Cu3AsS4 in I-42m, Cd substituting for As, 1 in 4 | PET-OMat-S (machine-learned potential) | substitution energy -0.19 eV
Ga6P2AsSb3 in P3m1, trigonal, Si atom occupying a Sb lattice site (site 2 of 3), on 1 of 9 sublattice sites | r2SCAN (remark: doubtful) | substitution energy 0.38 eV
CaSi3 in I4/mmm, tetragonal, Bi atom occupying a Si lattice site (site 2 of 2), on 1 of 48 sublattice sites | r2SCAN | substitution energy 0.81 eV
tetragonal zircon bismuth vanadate in I4_1/amd, tetragonal, In atom occupying a vanadium lattice site, on 1 of 6 sublattice sites | r2SCAN (remark: doubtful: it includes the strain energy of another functional's geometry) | substitution energy 7.86 eV
SrMnF5 in C2/c, monoclinic, Br atom occupying a F lattice site (site 1 of 3), on 1 of 20 sublattice sites | HSE06 (remark: not the ground state) | substitution energy 2.93 eV
LuPtAs in P6_3/mmc, hexagonal, Al atom occupying a Pt lattice site, on 1 of 12 sublattice sites | HSE06 | substitution energy 1.33 eV
NaNiSO4F in C2/c, monoclinic, Ca atom occupying a Na lattice site, on 1 of 4 sublattice sites | WC (remark: not the ground state; doubtful: it includes the strain energy of another functional's geometry) | substitution energy -2.27 eV
FeAl3Si2 in Pbcn, orthorhombic, Ga atom occupying an Al lattice site (10-fold site), on 1 of 12 sublattice sites | LDA | substitution energy 0.21 eV
tetragonal silver indium sulfide, Zn atom occupying an In lattice site, on 1 of 8 sublattice sites | r2SCAN | substitution energy 0.78 eV
Yb3Si5 in P31m, trigonal, Ga atom occupying a Si lattice site (3-fold site), on 1 of 15 sublattice sites | PBEsol | substitution energy 0.36 eV
CrAu6In in P4/mmm, Fe substituting for Cr, 1 in 4 | PBEsol (remark: not the ground state) | substitution energy 0.31 eV
Ba2ZnSi2O7 in C2/c, monoclinic, S atom occupying an O lattice site (site 4 of 4), on 1 of 14 sublattice sites | r2SCAN+D3(BJ) | substitution energy 3.20 eV
KNa2YCl6 in R3, rhombohedral, Se atom occupying a Cl lattice site (site 1 of 2), on 1 of 18 sublattice sites | r2SCAN | substitution energy 3.12 eV
B2 ruthenium aluminide, Re atom occupying an Al lattice site, on 1 of 16 sublattice sites | optB88-vdW (remark: doubtful: it includes the strain energy of another functional's geometry) | substitution energy 0.96 eV
Mg3HgSe4 in Pmn2_1, orthorhombic, Zn atom occupying a Hg lattice site, on 1 of 4 sublattice sites | r2SCAN | substitution energy -1.12 eV
Heusler ScAu2Al, Ga atom occupying an Al lattice site, on 1 of 8 sublattice sites | r2SCAN+rVV10 | substitution energy 0.33 eV
CrNbCN in R3m, Mo substituting for Nb, 1 in 7 | r2SCAN (remark: doubtful) | substitution energy 1.63 eV
Sc10In3Te3 in P-62m, hexagonal, Sn atom occupying an In lattice site, on 1 of 6 sublattice sites | r2SCAN | substitution energy -0.58 eV
scheelite-type yttrium orthovanadate, Lu atom occupying an Y lattice site, on 1 of 8 sublattice sites | PBEsol | substitution energy 0.33 eV
MgHg2S3 in Imm2, orthorhombic, In atom occupying a Hg lattice site, on 1 of 10 sublattice sites | LAK (remark: doubtful: it includes the strain energy of another functional's geometry) | substitution energy -1.24 eV
MAX-phase V2GaC, Si atom occupying a Ga lattice site, on 1 of 8 sublattice sites | GAM | substitution energy -0.32 eV
SnGe5Si2 in P3m1, trigonal, As atom occupying a Si lattice site (site 4 of 4), on 1 of 12 sublattice sites | PBEsol | substitution energy 0.41 eV
YGaAl2 in P4/mmm, tetragonal, Pb atom occupying an Al lattice site, on 1 of 16 sublattice sites | LDA (remark: doubtful: it includes the strain energy of another functional's geometry) | substitution energy 0.57 eV
RaPo3 in P4/mbm, tetragonal, Bi atom occupying a Po lattice site (6-fold site), on 1 of 24 sublattice sites | r2SCAN+D3(BJ) (remark: doubtful: it includes the strain energy of another functional's geometry) | substitution energy 1.07 eV